{"formula": "delafossite CuRhO2", "case": "Zn-for-Cu substitution (Zn_Cu)", "xc": "r²SCAN with HSE06 band edges", "remark": "further charges may be stable", "(+/0) level relative to the valence band maximum [eV]": 2.08, "(+/0) level's depth below the conduction band minimum [eV]": 0.17}
{"formula": "molybdenite (MoS2)", "sg": "P6_3/mmc", "case": "Cl-for-S substitution next to a P-for-S substitution (Cl_S–P_S)", "xc": "HSE06 hybrid DFT", "(0/-) level relative to the valence band maximum [eV]": 1.38, "(0/-) level's depth below the conduction band minimum [eV]": 0.06}
{"formula": "Ga7AlO12", "sg": "P-1", "case": "N-for-O substitution (N_O), site 2i at 0.29 0.06 0.28", "xc": "r²SCAN with HSE06 band edges", "(+/0) level relative to the valence band maximum [eV]": 1.16, "(+/0) level's depth below the conduction band minimum [eV]": 3.22, "(0/-) level relative to the valence band maximum [eV]": 1.86, "(0/-) level's depth below the conduction band minimum [eV]": 2.52}
{"formula": "In3(PO4)2", "sg": "I-43d", "case": "Cl-for-O substitution (Cl_O), site 48e at 0.04 0.38 0.13", "xc": "HSE06 hybrid DFT", "(+/-) level relative to the valence band maximum [eV]": 3.01, "(+/-) level's depth below the conduction band minimum [eV]": 1.47}